Computed values

Compound, Symmetry, Case, Theory, Result
Ba3ZrSn2O9, P4/mmm, -1.2% biaxial strain in the (001) plane, GGA-PBE, lowest optical phonon at the zone centre (negative if imaginary) 74.51 cm⁻¹; mean electronic relative permittivity 4.795; long-wavelength refractive index (mean over directions) 2.190
Ba₂TiSnO₆, P4/mmm, -1% biaxial strain in the (001) plane, PET-OMat-S (machine-learned potential), volume 13.7 Å³/atom